Simulation summary

r2SCAN run on CrVF₆ (R3̄, No. 148) finished: heat of formation = -3.18 eV per atom
PET-MAD-S 1.6 (machine-learned potential) run on InAlSc₄N₆ (Pmmn, No. 59) finished: heat of formation = -1.65 eV per atom
PBE run on TiZr₂Pb₃O₉ (P3m1, No. 156) finished: heat of formation = -2.44 eV per atom
SevenNet-l3i5 (machine-learned potential) run on CoNiB2 (P21/m) finished: heat of formation = -0.32 eV per atom
LDA run on Zn₂Hg₃SeTe₄ (R3m, No. 160) (remark: doubtful: it includes the strain energy of another functional's geometry) finished: heat of formation = -0.24 eV per atom
PET-MAD-S 1.6+D3(BJ) (machine-learned potential) run on Cd₃MgSSeTe₂ (Pmm2, No. 25) finished: heat of formation = -0.82 eV per atom
r2SCAN run on WMo2 (Fmmm) (remark: doubtful: it includes the strain energy of another functional's geometry) finished: heat of formation = 0.01 eV per atom
PBE run on Na₄SiGeO₆ (Cm, No. 8) finished: heat of formation = -2.05 eV per atom
PET-MAD-S 1.6 (machine-learned potential) run on HfPtSe2Te2 (Pm) (remark: doubtful: it includes the strain energy of another functional's geometry) finished: heat of formation = -0.74 eV per atom
r2SCAN+D3(BJ) run on ilmenite-type sodium niobate (R3̄, No. 148) finished: heat of formation = -2.76 eV per atom [experiment: NaNbO3 (Pbcm): formation enthalpy -1315.9 kJ/mol (298 K)]
PBE run on LiSrAl2InP4 (P-42m) (remark: doubtful: it includes the strain energy of another functional's geometry) finished: heat of formation = -0.54 eV per atom
PET-OMat-S (machine-learned potential) run on Al₄Zr₃HfN₈ (P3̄m1, No. 164) finished: heat of formation = -1.20 eV per atom
revPBE run on CuCdSn2O6 (R3) (remark: doubtful: it includes the strain energy of another functional's geometry) finished: heat of formation = -1.05 eV per atom
r2SCAN run on Ag4Br3Cl (Pm-3m) finished: heat of formation = -0.57 eV per atom
PET-MAD-S 1.6+D3(BJ) (machine-learned potential) run on GaSc₅N₆ (C2/m, No. 12) finished: heat of formation = -1.95 eV per atom
SevenNet-0 (machine-learned potential) run on ZrZn₄P₂As₂ (P4/mmm, No. 123) finished: heat of formation = -0.30 eV per atom